DFT results

formula & symmetry & method & magnetization M [μB per atom] \\
\hline
manganese boride (Mn$_{3}$B) & P6$_{3}$22 & r2SCAN & 0.00 \\